Calculated properties

Si2Cl6 on beta-Si3N4 (0001) having 6.0 NH2/nm² plus 6.0 NH/nm², adsorbed as the whole molecule, 0.67 per square nanometre
functional: r²SCAN+rVV10
shortest adsorbate–surface Si–N distance: 1.83 Å
smallest H-acceptor separation among surface-donated N-H···Cl hydrogen bonds: 2.44 Å
largest change in Si-Cl bond length on adsorption: 0.245 Å
largest adsorption-induced change in Si-Si bond length: 0.044 Å